Calculated properties

According to PBE0-D3(BJ)/SMD//B3LYP-D4, In–P bond cleavage in In(OH)2(H2O)-PH2 (a cluster model of InP) by H2SO4 in aqueous solution (3 further explicit waters, etchant at 1 mol/L, its parts already together, a path on which the metal first binds the new group) (remark: this method missed its lab check; includes the metal's uptake of water; the metal may hold too few waters) has a Gibbs energy of the product complex relative to the separated reactants (25 °C) of -52.5 kJ/mol.
According to RPBE, a 4-atom Ni cluster on Cu(111) (unreacted with the surface) (remark: the same calculation in r2SCAN+rVV10 missed its lab check) has an energy of the heaped or upright form less the flat-lying form of 0.27 eV.
According to rev-vdW-DF2, an ordered monolayer of the thiol C10H5F17S (R-SH → RS* + ½ H2, R = 1H,1H,2H,2H-perfluorodecyl) on bare Ta(110) (3.26 molecules per nm², 1 per cell) (remark: this kind of calculation missed its lab check; such tilts were far too large) has a tilt of the tails from the surface normal of 36 degrees.
At the ωB97M-V without VV10//ωB97X-D3(BJ) level, gaseous SiH(OMe)3 (name: trimethoxysilane) shows a dipole moment of 1.32 D.
According to a collision-limit estimate on ωB97M-V//PBE0-D3(BJ), the gas-phase reaction SiH3Br → SiH3 + Br (remark: not checked against measurements) has a log10 of an upper bound on the high-pressure rate constant in s⁻¹ (200 °C) of -25.4, a log10 of an upper bound on the high-pressure rate constant in s⁻¹ (300 °C) of -18.1 and a log10 of an upper bound on the high-pressure rate constant in s⁻¹ (400 °C) of -12.9.
According to HSE06 on r2SCAN+rVV10 geometries, zinc blende GaN with Si on 6.25% of the cation sites and compensating vacancies on 2.08% of the cation sites (stress-free, one quasi-random Ga44Si3N48 cell) (remark: this method missed its lab check) has a theoretical band gap (counting any defect levels) of 2.28 eV.
At the r2SCAN-D4//ωB97X-D3(BJ) level, gaseous WHF2⁻ (triplet, anion of: difluorohydridotungsten) (remark: the singlet is spin-contaminated, so the true gap may differ much; a ground state's spin is unsure) shows an electronic energy of the singlet relative to the triplet of 0.05 eV.
According to RPBE//r2SCAN+rVV10, the reaction La* + 3 F* + 2 Al(CH3)3(g) → La vacancy + LaF(CH3)2(g) + 2 AlF(CH3)2(g) at a top La atom (originally bonded to 9 F) on LaF3 surface with (0001) orientation (1.33 nm² cell) (remark: r2SCAN+rVV10 missed its lab check on which materials etch) has an overall reaction energy per atom removed of 4.52 eV.
According to rev-vdW-DF2, HCOO/Ru(10-11) (0.93 nm² cell) has a work function (7.6 per nm²) of 3.71 eV, a mean Bader charge per adsorbate (7.6 per nm²) of -0.54 e, a work function (8.6 per nm²) of 5.40 eV, a mean Bader charge per adsorbate (8.6 per nm²) of -0.51 e, a work function (10.8 per nm²) of 6.80 eV and a mean Bader charge per adsorbate (10.8 per nm²) of -0.48 e.
At the r²SCAN level, an O atom (bonded to 3 Ga at 1.86 to 1.96 Å) in amorphous In-Ga-Zn-O (In:Ga:Zn = 2:2:1) (defect-free, quenched sample 5) (remark: such values missed their lab check; a learned potential made the glass) shows a quadrupole coupling C_Q of ¹⁷O of -2.82 MHz and a field-gradient asymmetry η of 0.27.
According to HSE06, a single N-for-O substitution in an amorphous oxide with cation composition In:Ga:Zn = 2:3:1 (at an O site originally bonded to Ga at 1.86 Å, In at 2.05 Å, Ga at 2.23 Å) (remark: a learned potential made the glass; not checked against measurements, and a related check on crystals missed; one site in one model; may include the glass's own relaxation) has a transition level above valence band (+1/-1) of 1.86 eV.
According to r2SCAN ΔSCF on r2SCAN+rVV10 geometries, an N atom (in C11H22HfN3; bonded to 2 C and Hf; one of 2 alike) of reacted HfCp(NMe2)3 (split into C11H22HfN3 (on Al and Ru) and H (on Ru)) on clean RuAl(110) surface (coverage 1.00 per nm²) (remark: not checked against measurements; other products may be lower) has an initial-state part of the N 1s shift (relative to N bonded to 2 C and Hf in gaseous HfCp(NMe2)3, after adding the adsorbate-free surface's work function) of 1.14 eV.